Computed values

tetragonal AlInTe₂ (aluminum indium telluride) (space group P4/mmm) by OFR2 → calculated E_gap 0.00 eV
cubic W-Ru-Zn compound WRu₂Zn (space group Fm3̄m), at 10 GPa by HSE06 → calculated E_gap 0.00 eV